{"formula": "the aqueous cleavage of the In-Sb bond of InCl2(H2O)-SbH2 (a cluster model of InSb) by acid hydrolysis with H3O⁺", "case": "3 further explicit waters, etchant at 1 mol/L, hydrolysis", "xc": "PBE0-D3(BJ)/SMD//B3LYP-D4", "remark": "this method missed its lab check; the metal has fewer neighbors than in many solids, so may react far more easily than its film; the metal may hold too few waters; ωB97M-V's barriers on metals are below measured ones", "overall free-energy barrier ΔG‡ (25 °C, largest climb from the reactants or any earlier minimum) [kJ/mol]": 98.8, "log10 of the Eyring rate constant per bond (s⁻¹) at 25 °C and 1 M etchant": -4.5}
{"formula": "suspended 4-cation-layer-thick TiO2 membrane cut parallel to the (101) plane of anatase (I41/amd)", "case": "2×1 lateral supercell (A = 39 Å²), top and bottom surfaces each carrying 5 H2O", "xc": "one-shot HSE06 on r2SCAN+rVV10 orbitals and geometries", "remark": "not checked against measurements; some molecules are loosely bound and turn easily; sensitive to the arrangement of H; one-shot gaps come out too wide in this compound; the k-mesh can miss a band edge", "depth of the conduction band minimum below the vacuum level, averaged over both faces [eV]": 3.44, "computed bandgap energy (counting any surface states) [eV]": 4.21}